DFT results

| formula | space group | system | method | remark | result |
|---|---|---|---|---|---|
| Nb5 Pd2 | I4/mmm | (100) facet, t_film = 8.2 Å | r²SCAN | - | WF 3.82 eV |
| BaY2S3 | P-3m1 | - | MACE-MPA-0 (machine-learned potential) | without LO-TO splitting | highest optical phonon frequency at Γ 263 1/cm |
| Mg3 Pd2 Ru1 Sn3 | P-62m | (10-10) facet, t_film = 6.6 Å | r²SCAN | - | theoretical energy band gap 0.00 eV |
| Ga2 N1 V3 | P4₁32 | Cl_N center, 1 out of 4 | HSE06 | - | N(E) within ~0.4 eV of EF 0.407 states/eV per atom |
| Nb2F5 | Im-3m | neutral Nb vacancy, 42-atom cell | PBEsol | doubtful: the average over energy may be far from the value at the Fermi level itself, and can even change the other way | N(E) within ~0.4 eV of EF 0.263 states/eV per atom |
| Pd26 Si1 Ta9 | I4/mmm | - | r²SCAN+SOC | - | N(E) within ~0.4 eV of EF 0.377 states/eV per atom |
| Al4 Ge2 Rh1 Y2 | I4/mmm | - | PBEsol | - | V/N 18.7 Å³/atom |
| C14 TiCr2 | P63/mmc | Si substituting for Cr (6-fold site), 1 in 24 | PBEsol | - | N(E) within ~0.4 eV of EF 0.812 states/eV per atom |
| Al1 La1 O3 | I4/mcm | Ba_La center, with 25% barium | PBEsol | - | length of lattice vector a 5.374 Å; cell length c 7.601 Å; avg. dopant–NN distance (12 neighbors) 2.731 Å; change in cell volume per atom 1.803 % |
| ordered Hf₀.₅Ti₁.₅Cu | P4mm | neutral V_Ti center (12-fold site), 24-atom supercell, elemental reference states | PET-OMat-S (machine-learned potential) | - | ΔEf 2.70 eV |
| Ge1 Pb4 Te5 | I4 | (110) facet, t_film = 21.3 Å | r²SCAN | - | ionization potential 4.60 eV |
| Ag1 Pd8 Zn2 | C2/m | - | r²SCAN | - | min. internuclear distance 2.623 Å |